Simulation summary

crystal & space group & functional & net magnetization [μB/atom] \\
\hline
Pt3Au & Pm-3m & r2SCAN & 0.0 \\
LiSrYS3 & C2/m & r2SCAN & 0.0 \\
Li6MgAl2 & Pnnm & r2SCAN & 0.0 \\
CaIr2Ga2 & Fddd & r2SCAN & 0.0 \\
RbLiZn3O4 & Cm & r2SCAN & 0.0 \\
Cu2SnO3 & Cmc21 & r2SCAN & 0.0 \\
ZrRhSi & Pnma & r2SCAN & 0.0 \\
Sr2In2O5 & Pbcm & r2SCAN & 0.0 \\
LaC & I4/mmm & r²SCAN+rVV10 & 0.5 \\
Na2ZnPtO4 & P2/c & r2SCAN & 0.0 \\
rocksalt GaTe & - & r2SCAN & 0.0 \\
ordered MgTe0.75Se0.25 & P-4m2 & r2SCAN & 0.0 \\